amorphous Si73Y11Al10Mg6 oxynitride with 20% N
functional: r2SCAN+rVV10
remark: a learned potential made the glass
density: 3.020 g/cm³
Young's modulus: 113 GPa
mean coordination of the cations: 4.33
mean bond length: 1.809 Å
formation energy: -2.65 eV/atom

CoHfNiFe metallic glass (atomic ratio Co:Hf:Ni:Fe = 53:18:17:12)
functional: DFT-r2SCAN
remark: a learned potential made the glass
density: 10.45 g/cm³
mean bond length: 2.621 Å
formation energy: -0.0870 eV/atom